Calculated properties

Ba2Se3Zn(001) (space group Pnma), terminated by Zn over Se, from the bulk band edges by r2SCAN+rVV10 -> CBM depth below vacuum 3.38 eV